Formula  System  Functional  Remark  Initial-state contribution to the O 1s binding energy shift from the average over O atoms in the defect-free film [eV]  Initial-state ΔBE(O 1s) vs. the same atom without the defect [eV]
amorphous In-Ga oxide (In:Ga = 2:1)  O atom (bonded to 3 In and 1 Ga; 3.15 Å from the defect) at an O vacancy with one H 2.8 Å away (charge -1; as H on metal; the missing O was bonded to 2 In and 2 Ga; the metals nearest to the vacant site are In at 1.8 Å, Ga at 1.9 Å, In at 2.2 Å, Ga at 2.5 Å and Ga at 3.6 Å)  DFT (r2SCAN)  not checked against measurements; a learned potential made the glass; metals trap two of the electrons, and in HSE06 such forms are almost never as stable as charge +1; includes a lasting rearrangement of the glass; without the cell's charged background, about 0.2 eV higher per unit of positive charge; with the core hole its sign may differ  0.55  0.04
amorphous InGaZnO_x (In/Ga/Zn molar ratio 1/3/2)  O atom (bonded to 1 Ga and 3 Zn; 3.45 Å from the defect) at an O vacancy (charge +2; the missing O was bonded to 2 Ga and 1 Zn; nearest metals Ga at 2.0 Å, Zn at 2.2 Å, Ga at 2.2 Å, Ga at 2.9 Å and Ga at 2.9 Å)  DFT (r2SCAN)  not checked against measurements; a learned potential made the glass; without the cell's charged background, about 0.2 eV higher per unit of positive charge; with the core hole its sign may differ  -0.16  0.20
amorphous Ga-Zn-O with Ga:Zn = 5:1  O atom (bonded to 3 Ga; 2.87 Å from the defect) at interstitial H (charge +1; as a hydroxyl; nearest metals Ga at 2.5 Å, Ga at 2.6 Å, Ga at 3.1 Å, Ga at 3.4 Å and Ga at 3.5 Å)  DFT (r2SCAN)  not checked against measurements; a learned potential made the glass; without the cell's charged background, about 0.2 eV higher per unit of positive charge; with the core hole its sign may differ  -0.24  0.12
amorphous InGaZnO_x (In/Ga/Zn molar ratio 1/1/4)  O atom (bonded to 1 Ga and 3 Zn; 3.33 Å from the defect) at an O vacancy with one H 4.2 Å away (charge -1; as H on metal; the missing O was bonded to 4 Zn; the metals nearest to the vacant site are Zn at 1.5 Å, Zn at 1.7 Å, In at 2.1 Å, Zn at 2.7 Å and Zn at 3.3 Å)  DFT (r2SCAN)  not checked against measurements; a learned potential made the glass; it may ionize in a larger cell; metals trap two of the electrons, and in HSE06 such forms are almost never as stable as charge +1; without the cell's charged background, about 0.2 eV higher per unit of positive charge; with the core hole its sign may differ  -0.30  -0.17
amorphous In-Zn oxide (In:Zn = 2:1)  O atom (bonded to 2 In and 2 Zn; 3.87 Å from the defect) at interstitial H (charge +1; as a hydroxyl; nearest metals Zn at 2.3 Å, In at 2.6 Å, In at 2.7 Å, In at 2.8 Å and In at 3.0 Å)  DFT (r2SCAN)  not checked against measurements; a learned potential made the glass; without the cell's charged background, about 0.2 eV higher per unit of positive charge; with the core hole its sign may differ  0.21  0.30
amorphous In-Zn-O with In:Zn = 1:5  O atom (bonded to 4 Zn; 3.06 Å from the defect) at an O vacancy holding one H (charge +1; as H on metal; the missing O was bonded to 1 In and 3 Zn; nearest metals In at 2.0 Å, Zn at 2.1 Å, Zn at 2.3 Å, Zn at 3.1 Å and Zn at 3.2 Å)  DFT (r2SCAN)  not checked against measurements; a learned potential made the glass; without the cell's charged background, about 0.2 eV higher per unit of positive charge; with the core hole its sign may differ  0.17  0.13
amorphous In-Ga-Zn oxide (In:Ga:Zn = 3:2:1)  O atom (bonded to 1 In, 1 Ga and 1 Zn; 3.46 Å from the defect) at an O vacancy (charge +2; the missing O was bonded to 1 In, 2 Ga and 1 Zn; nearest metals In at 2.3 Å, Ga at 2.3 Å, Ga at 2.4 Å, Zn at 2.9 Å and Ga at 3.0 Å)  DFT (r2SCAN)  not checked against measurements; a learned potential made the glass; without the cell's charged background, about 0.2 eV higher per unit of positive charge; with the core hole its sign may differ  -0.17  0.20
amorphous InGaZnO_x (In/Ga/Zn molar ratio 4/2/3)  O atom (bonded to 3 In and 1 Zn; 3.45 Å from the defect) at an O vacancy (charge 0; the missing O was bonded to 2 In and 1 Zn; nearest metals In at 1.8 Å, Zn at 2.0 Å, In at 2.1 Å, In at 3.5 Å and Ga at 3.5 Å)  DFT (r2SCAN)  not checked against measurements; a learned potential made the glass; with the core hole its sign may differ  0.01  -0.02
Ga$_{2}$O$_{3}$ in the amorphous phase  O atom (bonded to 3 Ga; 3.64 Å from the defect) at interstitial H (charge +1; as a hydroxyl; nearest metals Ga at 2.4 Å, Ga at 2.5 Å, Ga at 2.5 Å, Ga at 2.6 Å and Ga at 3.0 Å)  DFT (r2SCAN)  not checked against measurements; a learned potential made the glass; without the cell's charged background, about 0.2 eV higher per unit of positive charge; with the core hole its sign may differ  -0.16  0.18
amorphous InGaZnO4  O atom (bonded to 1 Ga and 2 Zn; to 1 In, 1 Ga and 2 Zn without the defect; 3.56 Å from the defect) at an O vacancy holding one H (charge -1; as H on metal; the missing O was bonded to 2 In and 1 Zn; nearest metals In at 1.8 Å, In at 1.9 Å, Zn at 2.2 Å, Ga at 2.8 Å and Ga at 3.0 Å)  DFT (r2SCAN)  not checked against measurements; a learned potential made the glass; the structure isn't a minimum in HSE06; it may ionize in a larger cell; metals trap two of the electrons, and in HSE06 such forms are almost never as stable as charge +1; without the cell's charged background, about 0.2 eV higher per unit of positive charge; with the core hole its sign may differ  -0.60  -0.10
amorphous In-Ga-O with In:Ga = 1:2  O atom (bonded to 3 In and 1 Ga; 3.76 Å from the defect) at an O vacancy (charge +2; the missing O was bonded to 1 In and 2 Ga; nearest metals In at 2.1 Å, Ga at 2.2 Å, Ga at 2.4 Å, Ga at 3.0 Å and Ga at 3.7 Å)  DFT (r2SCAN)  not checked against measurements; a learned potential made the glass; includes a lasting rearrangement of the glass; without the cell's charged background, about 0.2 eV higher per unit of positive charge; with the core hole its sign may differ  -0.39  -0.12
amorphous In-Zn-O with In:Zn = 1:1  O atom (bonded to 4 Zn; 3.34 Å from the defect) at an O vacancy with one H 2.2 Å away (charge -1; as H on metal; the missing O was bonded to 2 In and 1 Zn; the metals nearest to the vacant site are Zn at 1.7 Å, In at 1.7 Å, In at 1.9 Å, Zn at 3.1 Å and Zn at 3.5 Å)  DFT (r2SCAN)  not checked against measurements; a learned potential made the glass; it may ionize in a larger cell; metals trap two of the electrons, and in HSE06 such forms are almost never as stable as charge +1; without the cell's charged background, about 0.2 eV higher per unit of positive charge; with the core hole its sign may differ  0.20  -0.05
amorphous In-Ga-Zn oxide (In:Ga:Zn = 2:1:3)  O atom (neighbours Zn at 1.95 Å (which has 4 O), Zn at 1.99 Å (4 O), Zn at 2.05 Å (4 O), Ga at 2.14 Å (4 O); 2.55 Å from the defect) at an O vacancy holding one H (charge +1; as H on metal; the missing O was bonded to 2 In, 1 Ga and 1 Zn; nearest metals Ga at 1.7 Å, In at 2.2 Å, In at 2.5 Å, Zn at 2.5 Å and Ga at 3.2 Å)  DFT (r2SCAN)  not checked against measurements; a learned potential made the glass; without the cell's charged background, about 0.2 eV higher per unit of positive charge; with the core hole its sign may differ  0.24  0.38
amorphous InGaZnO_x (In/Ga/Zn molar ratio 5/1/3)  O atom (bonded to 1 In and 2 Zn; to 1 In, 1 Ga and 2 Zn without the defect; 1.75 Å from the defect) at an O vacancy (charge +2; the missing O was bonded to 1 In, 1 Ga and 1 Zn; nearest metals Ga at 1.8 Å, Zn at 2.1 Å, In at 2.4 Å, Zn at 3.3 Å and In at 3.4 Å)  DFT (r2SCAN)  not checked against measurements; a learned potential made the glass; without the cell's charged background, about 0.2 eV higher per unit of positive charge; with the core hole its sign may differ  -0.16  0.03
amorphous Ga-Zn-O with Ga:Zn = 2:1  O atom (bonded to 2 Ga and 1 Zn; 2.98 Å from the defect) at an O vacancy holding one H (charge +1; as H on metal; the missing O was bonded to 3 Ga; nearest metals Ga at 1.7 Å, Ga at 2.1 Å, Ga at 3.0 Å, Ga at 3.0 Å and Zn at 3.1 Å)  DFT (r2SCAN)  not checked against measurements; a learned potential made the glass; without the cell's charged background, about 0.2 eV higher per unit of positive charge; with the core hole its sign may differ  0.34  -0.12
amorphous InGaZnO_x (In/Ga/Zn molar ratio 1/1/2)  O atom (bonded to 1 In, 1 Ga and 2 Zn; 3.85 Å from the defect) at an O vacancy with one H 3.4 Å away (charge -1; as H on metal; the missing O was bonded to 1 Ga and 3 Zn; the metals nearest to the vacant site are Zn at 1.5 Å, Ga at 1.6 Å, Zn at 2.8 Å, Zn at 3.3 Å and Zn at 3.4 Å)  DFT (r2SCAN)  not checked against measurements; a learned potential made the glass; metals trap two of the electrons, and in HSE06 such forms are almost never as stable as charge +1; without the cell's charged background, about 0.2 eV higher per unit of positive charge; with the core hole its sign may differ  0.22  -0.02
amorphous Ga-Zn-O with Ga:Zn = 1:1  O atom (of a hydroxyl; neighbours Zn at 1.96 Å (which has 5 O), Zn at 2.08 Å (4 O); H at 0.970 Å; 0.97 Å from the defect) at interstitial H (charge -1; as a hydroxyl; nearest metals Ga at 2.5 Å, Zn at 2.6 Å, Zn at 2.8 Å, Zn at 2.8 Å and Ga at 3.1 Å)  DFT (r2SCAN)  not checked against measurements; a learned potential made the glass; metals trap two of the electrons; includes a lasting rearrangement of the glass; without the cell's charged background, about 0.2 eV higher per unit of positive charge; with the core hole its sign may differ  -0.46  -0.14
amorphous InGaZnO_x (In/Ga/Zn molar ratio 5/1/6)  O atom (bonded to 4 Zn; 3.11 Å from the defect) at interstitial H (charge -1; as a hydroxyl; nearest metals Zn at 2.3 Å, Zn at 2.4 Å, Zn at 2.5 Å, In at 2.9 Å and Zn at 2.9 Å)  DFT (r2SCAN)  not checked against measurements; a learned potential made the glass; it may ionize in a larger cell; metals trap two of the electrons, and in HSE06 such forms are almost never as stable as charge +1; includes a lasting rearrangement of the glass; without the cell's charged background, about 0.2 eV higher per unit of positive charge; with the core hole its sign may differ  0.20  0.10
amorphous InGaZnO_x (In/Ga/Zn molar ratio 2/1/2)  O atom (bonded to 2 In, 1 Ga and 1 Zn; to 2 In and 1 Ga without the defect; 3.68 Å from the defect) at interstitial H (charge -1; as a hydroxyl; nearest metals Ga at 2.3 Å, Zn at 2.4 Å, In at 2.9 Å, Zn at 3.1 Å and In at 3.3 Å)  DFT (r2SCAN)  not checked against measurements; a learned potential made the glass; the structure isn't a minimum in HSE06; metals trap two of the electrons, and in HSE06 such forms are almost never as stable as charge +1; includes a lasting rearrangement of the glass; without the cell's charged background, about 0.2 eV higher per unit of positive charge; with the core hole its sign may differ  0.08  0.24
amorphous InGaZnO_x (In/Ga/Zn molar ratio 1/3/6)  O atom (bonded to 4 Zn; 2.82 Å from the defect) at an O vacancy with one H 3.7 Å away (charge -1; as H on metal; the missing O was bonded to 1 Ga and 3 Zn; the metals nearest to the vacant site are Ga at 1.3 Å, Ga at 1.7 Å, Zn at 2.3 Å, Zn at 3.3 Å and Zn at 3.4 Å)  DFT (r2SCAN)  not checked against measurements; a learned potential made the glass; metals trap two of the electrons, and in HSE06 such forms are almost never as stable as charge +1; without the cell's charged background, about 0.2 eV higher per unit of positive charge; with the core hole its sign may differ  0.02  -0.25
amorphous InGaZnO_x (In/Ga/Zn molar ratio 1/2/1)  O atom (bonded to 2 In, 1 Ga and 1 Zn; 3.98 Å from the defect) at interstitial H (charge +1; as a hydroxyl; nearest metals Zn at 2.3 Å, In at 2.4 Å, Ga at 2.6 Å, In at 2.6 Å and Ga at 2.8 Å)  DFT (r2SCAN)  not checked against measurements; a learned potential made the glass; without the cell's charged background, about 0.2 eV higher per unit of positive charge; with the core hole its sign may differ  0.24  0.33
amorphous In-Ga-Zn oxide (In:Ga:Zn = 3:1:2)  O atom (bonded to 1 In, 1 Ga and 1 Zn; 3.43 Å from the defect) at an O vacancy with one H 4.4 Å away (charge -1; as H on metal; the missing O was bonded to 3 In; the metals nearest to the vacant site are In at 1.5 Å, In at 2.2 Å, Ga at 2.5 Å, In at 2.7 Å and In at 3.5 Å)  DFT (r2SCAN)  not checked against measurements; a learned potential made the glass; it may ionize in a larger cell; metals trap two of the electrons, and in HSE06 such forms are almost never as stable as charge +1; includes a lasting rearrangement of the glass; without the cell's charged background, about 0.2 eV higher per unit of positive charge; with the core hole its sign may differ  0.03  0.18
amorphous InGaZnO_x (In/Ga/Zn molar ratio 3/1/1)  O atom (neighbours Zn at 1.84 Å (which has 3 O), Zn at 1.89 Å (4 O), In at 2.07 Å (5 O); 2.65 Å from the defect) at an O vacancy (charge 0; the missing O was bonded to 3 In and 1 Zn; nearest metals In at 1.8 Å, In at 2.1 Å, Zn at 2.4 Å, In at 2.4 Å and Ga at 2.9 Å)  DFT (r2SCAN)  not checked against measurements; a learned potential made the glass; with the core hole its sign may differ  0.52  0.85
amorphous InGaZnO_x (In/Ga/Zn molar ratio 4/1/1)  O atom (bonded to 4 In; to 3 In without the defect; 3.08 Å from the defect) at an O vacancy holding one H (charge +1; as H on metal; the missing O was bonded to 3 In; nearest metals In at 2.1 Å, In at 2.2 Å, In at 2.9 Å, In at 3.7 Å and In at 3.7 Å)  DFT (r2SCAN)  not checked against measurements; a learned potential made the glass; without the cell's charged background, about 0.2 eV higher per unit of positive charge; with the core hole its sign may differ  -0.48  0.09